## Fm-3m KBr(100) on F-43m YNiBi(110), fit 3
r²SCAN+rVV10 results
work of interfacial separation: 0.448 J/m2
shortest film–substrate distance: 2.56 Å
interfacial dipole shift: -2.08 eV